Task: estimate the hybrid DFT (HSE06) result for cerium substituting for titanium (12-fold site) in Ti5Se4 [I4/m, #87] (site fraction 1/15).
Answer: substitution energy E_sub 1.49 eV

Q: What does hybrid DFT (HSE06) give for Cs3Tl2GaO6 [C2/m, #12]?
A: The atomic volume is 16.9 A^3/atom.

Task: estimate the DFT (PBEsol) result for the (11-20) surface of V3Ru3Ga2 [R3m] (10.5 Å film).
Answer: density of states within about 0.2 eV of the Fermi energy 0.867 states/eV per atom

Q: What does hybrid DFT (HSE06) give for the (010) surface plane of MgCd2STe2 [Imm2, #44] (6.6-Å-thick slab)?
A: The valence band maximum below the vacuum level is 6.07 eV.

Task: estimate the RS-DDH result for S substituting for O (site 7 of 9) in La4LuScO9 [Cm] (1 in 18).
Answer: computed largest Eg near the Fermi energy 5.241 eV and computed HOMO-LUMO energy gap ΔEHL 5.241 eV

Task: estimate the DFT (r2SCAN) result for tantalum substituting for zirconium in Zr2Cu2GeSiP2 [P-4m2, #115] (site fraction 1/8).
Answer: density of states within about 0.4 eV of the Fermi energy 0.214 states/eV per atom

Q: What does DFT (r2SCAN) give for the (100) surface plane of CaPd2GeSi [I4mm, #107] (4.2-Å-thick slab) (remark: doubtful)?
A: The density of states within about 0.2 eV of the Fermi energy is 0.581 states/eV per atom.

Task: estimate the SG4 result for TiCoAl [P6_3/mmc, #194].
Answer: density of states within about 0.4 eV of the Fermi energy 0.385 states/eV per atom